Simulation summary

1. PtTeCl2 (P2_1/m, no. 11): rVV10 mean electron effective mass 0.43 electron masses
2. CsC2N2Br (R-3m, no. 166): WC formation energy 0.07 eV per atom